Calculated properties

Mo replacing Ni at a (101) twin boundary in NiSi (MnP-type), 1.98 solutes per nm² of boundary by DFT (PBEsol) (remark: a lower structure may exist; the solute changed the boundary's structure; the functionals differ on the solute's moment) → local magnetic moment on the Mo solute 0.00 μB